Computed values

When an O atom (neighbours Ga at 1.95 Å (which has 5 O), Zn at 2.00 Å (5 O), In at 2.15 Å (5 O), In at 2.37 Å (6 O)) in amorphous InGaZnO4 (cooled at 3 K/ps) (defect-free, quenched sample 1) is calculated with r2SCAN ΔSCF (remark: not checked against measurements; a learned potential made the glass), the oxygen 1s core-level binding energy minus its mean value in the film without defects is -0.28 eV.